At the SevenNet-l3i5 (machine-learned potential) level, Co1 H6 Rb3 in Fm-3m, cubic ((111) biaxial strain, ε_∥ = +2.4%, ε_⊥ = 0) shows a ΔE vs. the undeformed cell of 3.662 meV/atom and an average in-plane stress (tensile positive) of 1.361 GPa. At the GGA-PBEsol level, Al1 Au1 Sc1 in P-62c, hexagonal (-0.8% (10-10) biaxial strain) (remark: doubtful: the k-mesh, or the interpolation on it, may be too coarse) shows a ΔE vs. the undeformed cell of 1.403 meV/atom. At the PET-OMAD-S (machine-learned potential) level, Hg3 La2 Pt3 in Amm2, orthorhombic (-0.8% (001) biaxial strain) shows a ΔE vs. the undeformed cell of 1.155 meV/atom and an average in-plane stress (tensile positive) of -0.997 GPa. At the DFT-LDA level, ordered Hf0.5Zr0.5Fe2 in F-43m, cubic (uniaxial strain ∥ [001]: +2%) shows a ΔE vs. the undeformed cell of 2.110 meV/atom and a σ_uniaxial (tensile > 0) of 2.717 GPa. According to GGA-PBEsol, Sr2Cu3O5 in Immm (-2.25% biaxial strain in the (001) plane) (remark: doubtful) has a ΔE vs. the undeformed cell of 8.684 meV/atom. According to PET-MAD-S 1.6 (machine-learned potential), Na2Al2As3 in P21/c (-2.4% biaxial strain in the (010) plane) has a ΔE vs. the undeformed cell of 6.683 meV/atom and an average in-plane stress (tensile positive) of -2.032 GPa. According to GGA-PBEsol, O2 Pb1 in Pnma, orthorhombic (uniaxial strain ∥ [010]: +3%) has a ΔE vs. the undeformed cell of 4.157 meV/atom and a σ_uniaxial (tensile > 0) of 3.381 GPa. At the HISS level, phi-AgIn2 in I4/mcm (+0.75% uniaxial strain along [001]) (remark: doubtful: the k-mesh, or the interpolation on it, may be too coarse) shows a ΔE vs. the undeformed cell of 0.292 meV/atom and a σ_uniaxial (tensile > 0) of 0.388 GPa.